DFT results

[r2SCAN+D3(BJ)] Sc₂Te₃ (space group P-1), neutral Te vacancy (site 1 of 6), 40 atoms per supercell (remark: doubtful: the moment doesn't fit the electron count, so bands are partly filled on this k-mesh): total spin moment m_s of the cell = 1.784 μB, maximum local spin moment = 0.197 μB
[DFT (r2SCAN)] ordered Ga₀.₅Al₀.₅P (space group Pmm2), neutral Ga vacancy (site 2 of 2), 48 atoms per supercell: total spin moment m_s of the cell = 3 μB, maximum local spin moment = 0.368 μB
[DFT (PBEsol)] NaLiSn₂Br₆ (space group R3), neutral Li-on-Sn antisite (site 1 of 2), 30 atoms per supercell (remark: doubtful: the moment doesn't fit the electron count, so bands are partly filled on this k-mesh): total spin moment m_s of the cell = 0.778 μB, maximum local spin moment = 0.179 μB
[DFT-LDA] ZrRuI₆ (space group P31m), substitutional Sc impurity at the Zr site, 1 in every 6 substituted: total spin moment m_s of the cell = 1 μB, maximum local spin moment = 0.228 μB